DFT results

r2SCAN predicts that MgHf3N4 in I4/mmm has a net magnetic moment μ of 0.00 μB/atom. r2SCAN+U+rVV10 predicts that Na3Ni2TaO6 in C2/m (remark: the magnetic order is undecided) has a net magnetic moment μ of 0.33 μB/atom.